Simulation summary

When Os at the Ti position in rutile TiO₂ (charge +2, spin 1, about C2h symmetry, nucleus: Ti with 6 O at 1.90 to 2.10 Å, 3.65 Å from the atom with the most spin, mean of 2 alike) is calculated with r2SCAN on HSE06 geometries (remark: hardly checked against measurements for such a metal; in a test radical the isotropic part was over 25% off the all-electron value), the isotropic ⁴⁷Ti hyperfine coupling a is -1.93 MHz and the axial ⁴⁷Ti hyperfine coupling b (A∥ = a + 2b) is -0.30 MHz.
When a complex of Ti at the Hf position and S at the O position in monoclinic HfO₂ (charge -2, spin 1, on the O site with 3 Hf at a mean 2.08 Å, about C1 symmetry, nucleus: Ti with 6 O at 2.16 to 2.31 Å and 1 S at 2.33 Å, part of the defect and with the most spin) is calculated with DD-PBE0 on HSE06 geometries (remark: transition-metal guests' couplings missed their lab check; much of the isotropic part may be the PAW potential's error; the orbital term is left out, and may be large), the isotropic ⁴⁷Ti hyperfine coupling a is 35.4 MHz.
We ran DD-PBE0 on HSE06 geometries on a complex of a vacancy on the Hf sublattice and Ti at the Hf position in hafnon (HfSiO₄) (charge -1, spin 1/2, about C1 symmetry, nucleus: Ti with 7 O at 1.81 to 2.15 Å, part of the defect, 4.0 Å from the atom with the most spin) (remark: transition-metal guests' couplings missed their lab check; this charge is never the stable one) and found that its isotropic ⁴⁷Ti hyperfine coupling a is -0.01 MHz and its axial ⁴⁷Ti hyperfine coupling b (A∥ = a + 2b) is -0.06 MHz.
When a complex of Ti at the Hf position and F at the O position in ordered Hf₀.₅Zr₀.₅O₂ (#7) (polar orthorhombic phase, Hf and Zr in alternate (001) planes, charge 0, spin 1/2, on the O site with 2 Hf and 1 Zr at a mean 2.11 Å, about C1 symmetry, nucleus: Ti with 6 O at 2.02 to 2.43 Å and 1 F at 2.15 Å, part of the defect and with the most spin) is calculated with r2SCAN on HSE06 geometries (remark: transition-metal guests' couplings missed their lab check; much of the isotropic part may be the PAW potential's error; the orbital term is left out, and may be large; in a test radical the isotropic part was over 25% off the all-electron value), the isotropic ⁴⁷Ti hyperfine coupling a is 26.3 MHz.
We ran r2SCAN on HSE06 geometries on a complex of a vacancy on the Mg sublattice and Ti at the Mg position in MgO (#225) (charge +2, spin 1, about C2v symmetry, nucleus: Ti with 6 O at 1.88 to 2.10 Å, part of the defect, 4.58 Å from the atom with the most spin) (remark: transition-metal guests' couplings missed their lab check; HSE06, which gave the structure, may spread the hole too far; in a test radical the isotropic part was over 25% off the all-electron value) and found that its isotropic ⁴⁷Ti hyperfine coupling a is -0.01 MHz and its axial ⁴⁷Ti hyperfine coupling b (A∥ = a + 2b) is -0.03 MHz.